First-principles data

With DFT (PBEsol), we obtain for O3-NaScO2 (biaxially strained by +1% in the (0001) plane) a relative change in the (0001) interplanar spacing of -0.460 %.